First-principles data

formula & space group & case & method & result \\
\hline
Bi$_{2}$CuAgO$_{4}$ & P$\bar{6}$m2 & lattice fixed to that of Y$_{2}$CuAgO$_{4}$ & HSE & computed smallest direct gap 2.640 eV \\
Rb$_{2}$CaBr$_{2}$I$_{2}$ & I4/mmm & - & r²SCAN & elastic constant C33 27.21 GPa; elastic constant C44 3.92 GPa; Poisson's ratio (Hill average) 0.294; longitudinal speed of sound in a polycrystal 2.675 km/s; transverse speed of sound in a polycrystal 1.446 km/s; elastic Debye temperature 137.8 K \\